DFT results

Within r2SCAN-D4//ωB97X-D3(BJ), the gas-phase electron-impact dissociative ionization As(CF$_3$)$_2$ + e⁻ → CF$_3$⁺ + As(CF$_3$) + 2e⁻ (remark: not checked against measurements) is found to have a thermochemical threshold energy at 0 K of 11.49 eV.